crystal; system; method; remark; nuclear quadrupole coupling constant C_Q of ⁶⁷Zn [MHz]; asymmetry parameter η of the electric field gradient tensor
low-density amorphous InGaZnO4 (5.24 g/cm³); "Zn atom (bonded to 4 O; 3.06 Å from the defect) at an O vacancy holding one H (charge -1; as H on metal; the missing O was bonded to 2 In and 2 Zn; nearest metals In at 1.7 Å, Zn at 1.8 Å, In at 2.1 Å, Zn at 2.3 Å and Ga at 3.4 Å)"; r²SCAN; "such values missed their lab check; a learned potential made the glass; it may ionize in a larger cell; metals trap two of the electrons, and in HSE06 such forms are almost never as stable as charge +1"; -10.8; 0.65